YAG (Y₃Al₅O₁₂), W_Al, on the 16a site with 6 O neighbours at a mean 1.92 Å / HSE (remark: spin-orbit coupling matters here, and is left out; less sure for a partly filled d or f shell; the carriers may be the host's own; a charge may not be stable; the host's gap may be too narrow) / E(0/-) - E_VBM: 6.10 eV / E_CBM - E(0/-): 0.19 eV